Calculated properties

At the DFT-HSE06 level, Zn4Sn4PNAs6 (P1) (remark: doubtful: it includes the strain energy of another functional's geometry) shows a ΔE_mix vs. C2 Zn2Sn2PAs3 and C2 Zn2Sn2NAs3 of 15.30 meV per atom.